Calculated properties

| Formula | Space group | Case | Theory | Result |
|---|---|---|---|---|
| γ-AgMgSb | - | (100) slab | RPBE | ΔE_H (RPBE) 0.17 eV |
| tetragonal AuTa₃ | P4/nmm, #129 | (001) slab, slab: large | RPBE | ΔE_H (RPBE) 0.15 eV |
| orthorhombic Al₂Tb₃Pr₃Br₆ | Fmmm, #69 | (010) slab | RPBE | ΔE_H (RPBE) -0.18 eV |
| Ni3InN | Pm-3m | (100) surface, slab: large | RPBE | ΔE_H (RPBE) -0.20 eV; RPBE-calculated adsorption energy E_ads for CH₃ 0.97 eV; relative adsorption energy Ead(H) − Ead(CH₃) at the RPBE level -1.17 eV |
| tetragonal PbPd₅RhMg₅ | P4/nmm, #129 | (001) slab | RPBE | ΔE_H (RPBE) -0.08 eV |
| trigonal Ti₂NS₂ | P-3m1, #164 | (0001) slab, slab: large | RPBE | ΔE_H (RPBE) 0.59 eV |
| monoclinic Fe₆Mn₂GeAs₇ | Pm, #6 | (101) slab, slab: large | RPBE | ΔE_H (RPBE) -0.24 eV; ΔE_S (RPBE) -0.97 eV; difference in energy of adsorption (H minus S) at the GGA-RPBE level 0.73 eV |
| monoclinic Ga₃₁Ho₁₆Sb | Cm, #8 | (101) slab | RPBE | ΔE_H (RPBE) -0.21 eV |